Simulation summary

- Sr2Pd3AgGa4 (P-4m2): DFT-r2SCAN permittivity at 633 nm (ε1) -14, permittivity at 633 nm (ε2) 11
- Sr2Ag4Zn3Al (P-4m2): DFT-r2SCAN interband ε2 (3 eV) 3.3, interband ε2 (5 eV) 3.8